First-principles data

1. Bi3AsSe6, nanosheet, uniaxial strain of +4.8% parallel to the shortest primitive vector: r²SCAN electron band mass 0.14 m0
2. BaAl2HfO6 (P4/mmm): LAK electron band mass 0.60 m0
3. W4SeTe7 (P3m1): GLLB-SC electron band mass 0.50 m0
4. ScBN2 (P3m1): PW91 (remark: doubtful) electron band mass 0.98 m0
5. AsCuS2 (P3m1): SCAN (remark: doubtful) electron band mass 0.16 m0
6. Mg2TiSiO6 (R3), under uniaxial strain of -1.2% in the [0001] direction: GGA-PBEsol electron band mass 2.12 m0
7. AlB3As4 (P-43m), -3% isotropic strain within the (001) plane: rSCAN electron band mass 0.31 m0
8. TiSiC2 (P3m1): LDA electron band mass 0.68 m0
9. orthorhombic Ag2SO4 (Fddd), (100) in-plane biaxial strain of -3%, no out-of-plane cell relaxation: r²SCAN electron band mass 0.47 m0
10. GeSiO4 (I-4), +2.4% isotropic strain within the (110) plane: GGA-PBE electron band mass 2.14 m0
11. tetragonal SiS2 (I-42d): GLLB-SC electron band mass 0.51 m0
12. Al3As2Sb (P3m1), +1% isotropic strain within the (10-10) plane: GGA-PBEsol electron band mass 0.09 m0